{"formula": "Fr5Br4I", "sg": "No. 71", "xc": "TASK", "electron effective mass [electron masses]": 0.38}
{"formula": "AuCoS2", "sg": "No. 13", "case": "neutral sulfur-on-gold antisite defect, 32-atom cell, from the pure elements", "xc": "r²SCAN", "formation energy [eV]": 0.9}
{"formula": "Pd3Te2", "sg": "R32", "case": "(0001) surface, 10.6 Å film", "xc": "r²SCAN", "work function [eV]": 5.1}
{"formula": "BaSrCrNbO6", "sg": "No. 216", "xc": "DD-r²SCANH", "remark": "not the ground state", "magnetic moment [μB per atom]": 0.3}
{"formula": "CaPt3Al2", "sg": "P6/mmm", "case": "neutral Pt vacancy, 36-atom cell", "xc": "GGA-PBEsol", "density of states within about 0.4 eV of the Fermi level [states/eV per atom]": 0.317}
{"formula": "InBi4Te7", "sg": "No. 164", "xc": "r²SCAN-L", "remark": "doubtful: it includes the strain energy of another functional's geometry", "formation energy [eV per atom]": -0.3}
{"formula": "(100)-oriented BaIrRhSi2 surface", "sg": "No. 119", "case": "8.2 Å film", "xc": "BEEF-vdW", "remark": "doubtful: it includes the strain energy of another functional's geometry", "surface energy [J/m²]": 1.4}
{"formula": "Sr2PdGa3", "sg": "P-6m2", "case": "(11-20) surface, 6.5 Å film", "xc": "r²SCAN", "mean distance to the nearest neighbour [Å]": 2.745, "distance between the film's outermost nuclei [Å]": 4.391, "shortest distance between two atoms [Å]": 2.403}
{"formula": "Ti2Fe", "sg": "No. 139", "xc": "EAM (force field)", "remark": "doubtful: it relaxed to a cell whose proportions differ from the given one's by over 8%", "volume [Å³ per atom]": 15}
{"formula": "TaNb6C2N5", "sg": "No. 187", "xc": "HSE", "bulk modulus [GPa]": 334}
{"formula": "TiTa2Ge2", "sg": "No. 127", "xc": "r²SCAN", "density of states within about 0.2 eV of the Fermi level [states/eV per atom]": 0.297}
{"formula": "CdGePAs", "sg": "No. 9", "case": "sulfur-for-phosphorus substitution, 1 in 8", "xc": "r²SCAN", "lattice constant a [Å]": 8.291, "lattice constant b [Å]": 8.321, "lattice constant c [Å]": 6.940, "mean distance from the doped site to its 4 nearest neighbours [Å]": 2.549, "change in volume per atom [%]": 1.041}
{"formula": "Hf3Pd3Bi2Sb", "sg": "P-6", "xc": "r²SCAN", "formation energy [eV per atom]": -0.3}
{"formula": "LaCo", "sg": "P63/mmc", "case": "Ir substituting for Co, 1 in 16", "xc": "GGA-PBEsol", "substitution energy [eV]": -1.0}
{"formula": "(100)-oriented Pd2Te2SeS surface", "sg": "No. 4", "case": "18.3 Å film", "xc": "DFT-LDA", "density of states within about 0.2 eV of the Fermi level [states/eV per atom]": 0.342}
{"formula": "yttrium tetraboride", "sg": "No. 127", "case": "phosphorus-for-boron substitution (site 1 of 3), 1 in 32", "xc": "r²SCAN+SOC", "density of states within about 0.4 eV of the Fermi level [states/eV per atom]": 0.124}
{"formula": "Rb2AgBr3Cl", "sg": "No. 38", "case": "neutral chlorine vacancy, 28-atom cell, from the pure elements", "xc": "PET-MAD-S 1.6 (machine-learned potential)", "formation energy [eV]": 1.2}
{"formula": "La4YSe5", "sg": "No. 139", "case": "phosphorus-for-selenium substitution (next to 6 La), 1 in 25", "xc": "GGA-PBEsol", "substitution energy [eV]": 0.5}
{"formula": "Cu5Sn", "sg": "No. 216", "case": "zinc-for-tin substitution, 1 in 4", "xc": "vdW-DF3-opt2", "remark": "doubtful: it includes the strain energy of another functional's geometry", "substitution energy [eV]": 0.2}
{"formula": "Ti4MnIr", "sg": "No. 123", "case": "silver-for-iridium substitution, 1 in 4", "xc": "r²SCAN", "density of states within about 0.4 eV of the Fermi level [states/eV per atom]": 1.046, "spin polarisation near the Fermi level [%]": -25.33, "largest spin moment on one atom [μB]": 1.910}
{"formula": "InBiO4", "sg": "No. 13", "case": "zinc-for-indium substitution, 1 in 4", "xc": "r²SCAN", "substitution energy [eV]": 2.9}
{"formula": "Pd6Cu2B", "sg": "Fm-3m", "xc": "r²SCAN", "remark": "doubtful", "density of states within about 0.4 eV of the Fermi level [states/eV per atom]": 0.531}
{"formula": "Y3IrPdAgIn3", "sg": "No. 143", "xc": "GGA-PBEsol", "density of states within about 0.4 eV of the Fermi level [states/eV per atom]": 0.560}
{"formula": "(010)-oriented In2AlBSb4 surface", "sg": "No. 8", "case": "6.4 Å film", "xc": "GGA-PBEsol", "density of states within about 0.2 eV of the Fermi level [states/eV per atom]": 0.381}
{"formula": "Sr3AsSb", "sg": "Pmmn", "xc": "PET-MAD-S 1.6+D3(BJ) (machine-learned potential)", "bulk modulus [GPa]": 36}
{"formula": "Ta2TiC3", "sg": "P-3m1", "case": "Si substituting for C (site 4 of 4), 1 in 24", "xc": "HSE12", "density of states within about 0.4 eV of the Fermi level [states/eV per atom]": 0.219}
{"formula": "(110)-oriented CaPtZn3 surface", "sg": "No. 63", "case": "10.3 Å film", "xc": "GGA-PBEsol", "work function [eV]": 4.1}
{"formula": "NiZnAs", "sg": "F-43m", "case": "neutral As vacancy, 24-atom cell", "xc": "BLYP", "density of states within about 0.4 eV of the Fermi level [states/eV per atom]": 0.444}
{"formula": "(100)-oriented Sc5Co surface", "sg": "No. 12", "case": "10.1 Å film", "xc": "r²SCAN", "surface energy [J/m²]": 1.2}
{"formula": "Ta4Cr", "case": "(100) surface slab, about 7 Å thick ({210} on the underlying cubic axes)", "xc": "SCAN+rVV10", "work function [eV]": 4.1}
{"formula": "Cd2SiGePAs3", "sg": "No. 1", "xc": "DFT-LDA", "volume [Å³ per atom]": 23}
{"formula": "(100)-oriented Y2Cu2Ga surface", "sg": "No. 65", "case": "8.1 Å film", "xc": "SevenNet-l3i5 (machine-learned potential)", "surface energy [J/m²]": 0.9}